Computed values

1. Li2(BH4)(NH2) (space group R-3, #148), (01-12) slab, terminated by H (out of HN) over half a layer of H, H, N (out of HN) and LiH4: r2SCAN meta-GGA theoretical surface bandgap Eg 4.20 eV
2. Ba3CaSi2 (space group Ibam), (011) surface, ending in Si over Ba: r2SCAN meta-GGA theoretical surface bandgap Eg 0.15 eV
3. CaSnO3 (space group R-3), (0001) surface, ending in Ca over 3 O: r2SCAN meta-GGA theoretical surface bandgap Eg 3.79 eV
4. Na2GeTeO6 (10-11) surface (space group P-31c, #163), terminated by O over Na: r2SCAN meta-GGA theoretical surface bandgap Eg 2.27 eV
5. CaZn2As2 (10-12) surface (space group P-3m1, #164), terminated by half a layer of Ca over Zn: r2SCAN meta-GGA theoretical surface bandgap Eg 0.87 eV
6. Cu2CdGeTe4 (space group I-42m), (101) surface, ending in half a plane of Cd over Te: r2SCAN+rVV10 theoretical surface bandgap Eg 0.16 eV
7. wolframite-type magnesium molybdate (001) surface (space group P2/c, #13), terminated by O over O and MgMo: r2SCAN meta-GGA theoretical surface bandgap Eg 2.91 eV
8. Sr2CoSbO6 (001) surface (space group C2/m, #12), terminated by half a layer of Co over O: r2SCAN+U theoretical surface bandgap Eg 1.34 eV
9. Al4CON2 (102) surface (space group I-42m, #121), terminated by Al4CON2 over Al4CON2: r2SCAN meta-GGA theoretical surface bandgap Eg 1.28 eV
10. titanium trisulfide (10-1) surface (space group P2_1/m, #11), terminated by half a layer of S over Ti, half a layer of S and S: r2SCAN+rVV10 theoretical surface bandgap Eg 0.48 eV
11. C8H6Br2CdN4 (001) surface (space group Cmcm, #63), terminated by Br over CdC8N4H6: r2SCAN+rVV10 theoretical surface bandgap Eg 1.75 eV
12. half-Heusler ThRhSb (100) surface, terminated by half a layer of Rh over ThSb: r2SCAN+rVV10 theoretical surface bandgap Eg 0.18 eV
13. RbPSe6 (010) surface (space group Pca2_1, #29), terminated by Se over Se and 2 Se: r2SCAN+rVV10 theoretical surface bandgap Eg 2.11 eV
14. Cs3NpO4(OH)2·3H2O (111) surface (space group C2/c, #15), terminated by H (out of OH) over O (out of OH), H (out of OH), CsH, H, O (out of OH) and OH: r2SCAN meta-GGA theoretical surface bandgap Eg 1.61 eV
15. Cs3CdCl5 (space group I4/mcm), (101) surface, ending in half a plane of Cl over Cs: r2SCAN+rVV10 theoretical surface bandgap Eg 3.36 eV
16. YBiO4 (110) surface (space group C2/c, #15), terminated by O over Y: r2SCAN meta-GGA theoretical surface bandgap Eg 1.23 eV
17. Ta9VO25 (space group I-4), (100) surface, ending in half a plane of O over TaO2: r2SCAN meta-GGA theoretical surface bandgap Eg 2.67 eV
18. BaMnO(BO3) (space group Pnma), (101) surface, ending in O (out of BaO3) over B, Ba, BaO2 (out of BaO3) and O: r2SCAN+U theoretical surface bandgap Eg 1.67 eV
19. lithium tetrafluoroantimonate (210) surface (space group P2_13, #198), terminated by F over Sb: r2SCAN meta-GGA theoretical surface bandgap Eg 4.53 eV
20. Ba2Ca2Bi2O (001) surface (space group I4/mmm, #139), terminated by Ba over Bi: r2SCAN+rVV10 theoretical surface bandgap Eg 0.65 eV
21. pyroxene CaZnGe2O6 (11-1) surface, terminated by Ge over O: r2SCAN meta-GGA theoretical surface bandgap Eg 3.13 eV
22. Ca4BiNTe (010) surface (space group Cmcm, #63), terminated by 2 Ca over BiTe: r2SCAN+rVV10 theoretical surface bandgap Eg 0.95 eV
23. CrPSe3S (111) surface (space group C2/m, #12), terminated by Se over CrS: r2SCAN+rVV10 theoretical surface bandgap Eg 0.64 eV
24. YAgS2 (100) surface (space group Pnma, #62), terminated by S over Y: r2SCAN meta-GGA theoretical surface bandgap Eg 2.57 eV
25. tetragonal lutetium pyrogermanate (100) surface, terminated by O over O, O and LuGeO: r2SCAN meta-GGA theoretical surface bandgap Eg 1.79 eV
26. CsSmZnTe3 (space group Cmcm), (001) surface, ending in half a plane of CsZnTe over Te: r2SCAN+rVV10 (remark: 4f levels left out) theoretical surface bandgap Eg 1.64 eV
27. beta-platinum dioxide (100) surface (space group Pnnm, #58), terminated by O over Pt: r2SCAN meta-GGA theoretical surface bandgap Eg 0.00 eV
28. C16H12NiO12 (011) surface (space group P-1, #2), terminated by O over H and CH: r2SCAN+rVV10 theoretical surface bandgap Eg 1.78 eV
29. marcasite-type NiSe2 (space group Pnnm), (100) surface, ending in half a plane of Ni over Se: r2SCAN meta-GGA theoretical surface bandgap Eg 0.00 eV
30. BiSnBS4 (100) surface (space group P2_1, #4), terminated by half a layer of S over B: r2SCAN+rVV10 theoretical surface bandgap Eg 1.66 eV
31. Ba5ZrN4F2 (100) surface (space group Amm2, #38), terminated by half a layer of BaF2 over Ba2N: r2SCAN meta-GGA theoretical surface bandgap Eg 0.74 eV
32. BiCuO3 (space group Pnma), (100) surface, ending in Bi over 2 O: r2SCAN meta-GGA theoretical surface bandgap Eg 0.63 eV